DFT results

At the r2SCAN level, Sr₈Al₁₁MoO₂₄Se₂ (space group No. 1) shows a mass density of 3.33 g/cc, an energy relative to competing phases of 68 meV per atom and an atomization energy per atom of 5.99 eV per atom.
According to r²SCAN+rVV10, WAl₁₅Sb₁₂As₄ (space group No. 160) has an E_f of -0.18 eV per atom.
According to r²SCAN+rVV10, the CsPI₃(101̄) surface (space group No. 14) has an E_surf of 0.18 J m⁻².
According to r2SCAN, the LuAgGe(101̄0) surface (space group No. 189) has an E_surf of 1.48 J m⁻².
According to r²SCAN+rVV10, Mg₃ZrCd₄ (space group No. 123) has a computed bandgap of 0.00 eV.
According to r2SCAN, the Fe₂Ni₅Ga(113) surface (space group No. 123) has an E_surf of 2.20 J m⁻².
According to PBEsol, Hf₄AlN₂ (space group No. 63) has a modulus of rigidity of 103 GPa and a Young's modulus of 260 GPa.
According to r2SCAN, Fe3Ga3Si2 (space group P-1) has a net magnetization of 0.00 μB/atom.
According to r2SCAN, wurtzite MgTe (space group No. 186) has a compression modulus of 37 GPa.
At the the study of a defect (r²SCAN+rVV10, against HSE06's band edges, with one trapped carrier's self-interaction removed) level, phosphorus on the tellurium site in MgZn₄Te₅ (space group No. 156) shows a defect formation energy E_f (E_F at midgap, most favorable chemical potentials) of 0.25 eV.
At the r2SCAN level, NdAu2Sn (space group P63/mmc) shows a mass density of 11.75 g/cc, an energy relative to competing phases of 3 meV per atom and a density of states at the Fermi energy of 0.45 per eV per atom.
According to r2SCAN, Ho8PdCu8Pb7 (space group Fmm2) (remark: 4f moments left out) has a net magnetization of 0.00 μB/atom.